We ran r2SCAN with HSE06 band edges on a vacant Fe site (VFe) in orthorhombic As₄Fe [#20] (in the growth that favours it most) (remark: further charges may be stable) and found that its defect formation energy at mid-gap is 1.56 eV. We ran HSE on double perovskite strontium magnesium molybdate(001) surface [#87] (top layer MgMoO₄, then Sr₂O₂, from the bulk band edges) and found that its valence band maximum below the vacuum level is 7.05 eV. We ran HSE on Ti on Ta's site in GeTa2O6 [Cc] (site 4a at 0.16 0.25 0.37) and found that its trap level Et − Ev (1+/0) is 0.58 eV, its trap depth Ec − Et (1+/0) is 2.72 eV, its trap level Et − Ev (0/1−) is 0.66 eV, its trap depth Ec − Et (0/1−) is 2.64 eV, its trap level Et − Ev (1−/2−) is 2.60 eV and its trap depth Ec − Et (1−/2−) is 0.70 eV. We ran r2SCAN+rVV10 on monoclinic AgAl₄InTe₈(001) surface [#5] (top layer a half-occupied layer of Te, then Te and AgAl, from the bulk band edges) and found that its valence band maximum below the vacuum level is 5.83 eV. When monoclinic O₅PdSe₂(110) surface [#15] (top layer SeO, then 2 O, from the bulk band edges) is calculated with HSE, the CBM depth below vacuum is 3.35 eV. When In-site Zn (ZnIn) in rhombohedral InBr₃ (indium(III) bromide) [#148] is calculated with r2SCAN+rVV10 with HSE06 band edges, the FWHM at 300 K of the luminescence from electron capture by a centre of charge 0 is 0.58 eV. When Se-site F (FSe) in wurtz-kesterite Li₂Se₄SnZn (site 2a at 0.38 0.33 0.25, in the growth that favours it most) is calculated with r2SCAN with HSE06 band edges (remark: further charges may be stable), the defect formation energy at mid-gap is 1.76 eV. We ran r2SCAN with HSE06 band edges on H in an interstitial position (Hᵢ) in kyanite-type Al₂GeO₅ and found that its trap level Et − Ev (1+/1−) is 4.47 eV and its trap depth Ec − Et (1+/1−) is 1.56 eV. When Y-site Mg (MgY) in hexagonal YF₃ (yttrium fluoride) [#176] is calculated with HSE, the trap level Et − Ev (0/1−) is 1.61 eV and the trap depth Ec − Et (0/1−) is 8.82 eV. When a native Se interstitial (Seᵢ) in tetragonal Cd₂OSe [#122] is calculated with HSE (remark: further charges may be stable), the trap level Et − Ev (4+/2+) is 0.04 eV, the trap depth Ec − Et (4+/2+) is 0.79 eV, the trap level Et − Ev (2+/0) is 0.63 eV and the trap depth Ec − Et (2+/0) is 0.21 eV. When orthorhombic Fe₅Ni₃(110) surface [#65] (top layer FeNi, then Fe) is calculated with r²SCAN, the E_vac − EF is 4.17 eV. When a neutral vacant S site (VS) in cinnabar (mercury sulfide) (S-rich) is calculated with r2SCAN+rVV10, the ΔEf is 1.36 eV. When Si-site Nb (NbSi) in orthorhombic AsMgPSi [#24] (in the growth that favours it most) is calculated with r2SCAN with HSE06 band edges, the formation energy E_f of the defect with charge +1 for a Fermi level at the top of the valence band is 1.54 eV, the formation energy E_f of the defect with charge 0 for a Fermi level at the top of the valence band is 2.42 eV, the formation energy E_f of the defect with charge -1 for a Fermi level at the top of the valence band is 4.18 eV and the formation energy E_f of the defect with charge -2 for a Fermi level at the top of the valence band is 6.88 eV. We ran r²SCAN on a configurationally random alloy of (Mg₀.₇₃₈Mn₀.₂₆₂)₂Si [#225] and found that its average magnesium–silicon nearest-neighbour (NN) separation is 2.71 angstrom and its average manganese–silicon nearest-neighbour (NN) separation is 2.65 angstrom. When the (111) surface plane of polydymite (trinickel tetrasulfide) (top layer a half-occupied layer of Ni, then S) is calculated with r²SCAN, the azimuthally averaged tensile surface stress is -0.8 N/m. When tetragonal Al₂S₂Se(100) surface [#109] (top layer Al, then a half-occupied layer of S and Al₂Se₂S₂) is calculated with r2SCAN+rVV10, the E − E_VBM of occupied surface states is 0.11 eV, the empty surface state depth below EC is 0.27 eV and the azimuthally averaged tensile surface stress is 0.4 N/m. When a self-localized electron in monoclinic Ga₂O₇Si₂ [#14] is calculated with r²SCAN (remark: no self-trapped carrier was found), the EST is 0.00 eV. When a configurationally random alloy of Cu₂Zn₀.₂₅Mg₀.₇₅SiSe₄ [#31] is calculated with r²SCAN, the ΔH_mix is 0.6 meV atom⁻¹, the regular-solution interaction parameter is 0.027 eV per shared site, the crystallographic density Dx is 4.82 g/cc and the departure of the cell volume from Vegard's law (positive if larger) is 0.0 %. We ran r²SCAN on orthorhombic BCuIr [#43] and found that its formation energy per atom is -0.21 eV atom⁻¹. When a vacant S site (VS) in tetragonal palladium sulfide is calculated with r2SCAN with HSE06 band edges (remark: further charges may be stable), the ZPL position for hole capture by a center of charge +1 is 0.60 eV, the E_rel (h⁺ capture at q = +1) is 0.03 eV, the emission maximum assuming radiative hole capture by a center of charge +1 is 0.56 eV and the PL band width W(300 K) for hole capture by the +1 state is 0.10 eV. We ran r2SCAN+U on a learned potential's paths on Oᵢ diffusion in monoclinic lanthanum vanadite (ion charge: -2, path: the easiest that leads in all three directions) and found that its energy barrier for 3D migration is 0.89 eV. We ran r2SCAN with HSE06 band edges on a native Ta interstitial (Taᵢ) in orthorhombic AlTaO₄ (aluminum tantalate) [#60] (remark: further charges may be stable) and found that its trap level Et − Ev (0/1−) is 4.09 eV and its trap depth Ec − Et (0/1−) is 0.87 eV. When the (101) surface of Ba2SiS4 [Pnma] (ending in 2 S over Ba and S, from the bulk band edges) is calculated with r2SCAN+rVV10, the valence band maximum below the vacuum level is 5.18 eV. When the F–Nb complex (FO–NbTi) in rutile titanium dioxide is calculated with HSE (remark: sensitive to the host's soft mode), the E_bind (Fermi level at the host's own trapped hole's level, positive means attraction) is -0.17 eV, the E_bind (Fermi energy at mid-gap, positive means attraction) is -0.17 eV, the E_bind (Fermi level at the host's own trapped electron's level, positive means attraction) is -0.13 eV and the E_bind (neutral pair from neutral constituents, positive means attraction) is -0.13 eV.